| Formula | Case | Method | Remark | Initial-state contribution to the O 1s binding energy shift from the average over O atoms in the defect-free film [eV] | ΔE_B(O 1s, initial state) with respect to the same site in the defect-free cell [eV] |
|---|---|---|---|---|---|
| amorphous InGaZnO4 with a low mass density of 4.75 g cm⁻³ | O atom (bonded to 2 In and 1 Zn; 3.91 Å from the defect) at an O vacancy (charge +2; the missing O was bonded to 2 In and 1 Ga; nearest metals In at 2.1 Å, In at 2.3 Å, Ga at 2.7 Å, Ga at 3.3 Å and Ga at 3.9 Å) | r2SCAN | not checked against measurements; a learned potential made the glass; without the cell's charged background, about 0.2 eV higher per unit of positive charge; with the core hole its sign may differ | -0.18 | -0.07 |